Computed values

Task: estimate the r²SCAN shifted to the HSE06 gap result for SrAu₂S₄ in I4₁/a, no. 88.
Answer: computed energy difference ΔE (absorption onset minus band gap) 0.39 eV, absorption threshold for vertical transitions at α = 10 μm⁻¹ 2.25 eV, coefficient of direct absorption for 589 nm light 4.5 per μm and ideal PCE at 0.5 μm absorber thickness (direct transitions only) 19.7 %

Task: estimate the r²SCAN+rVV10 shifted to the HSE06 gap result for RbVOCl₄ in C2, no. 5.
Answer: computed energy difference ΔE (absorption onset minus band gap) 0.05 eV, absorption threshold for vertical transitions at α = 10 μm⁻¹ 2.97 eV, coefficient of direct absorption for 589 nm light 0.00 per μm and ideal PCE at 0.5 μm absorber thickness (direct transitions only) 10.3 %

Task: estimate the r²SCAN+U shifted to the HSE06 gap result for Mn2O(PO4) in Pnnm.
Answer: computed energy difference ΔE (absorption onset minus band gap) 0.00 eV, absorption threshold for vertical transitions at α = 10 μm⁻¹ 1.82 eV, coefficient of direct absorption for 589 nm light 18 per μm and ideal PCE at 0.5 μm absorber thickness (direct transitions only) 24.9 %

Task: estimate the r²SCAN shifted to the HSE06 gap result for PtTiO₄ in I4₁md, no. 109.
Answer: computed energy difference ΔE (absorption onset minus band gap) 0.52 eV, absorption threshold for vertical transitions at α = 10 μm⁻¹ 3.22 eV, coefficient of direct absorption for 589 nm light 0.00 per μm and ideal PCE at 0.5 μm absorber thickness (direct transitions only) 6.9 %